{"formula": "La3Cu4Al2", "sg": "C2/m", "xc": "r2SCAN meta-GGA", "permittivity at 633 nm (ε1)": -9.7, "permittivity at 633 nm (ε2)": 17}
{"formula": "Y1 Zr8", "sg": "I4/mmm, No. 139", "xc": "r2SCAN meta-GGA", "mean Bader basin volume (Y) [Å³]": 18.7, "mean Bader basin volume (Zr) [Å³]": 24.8}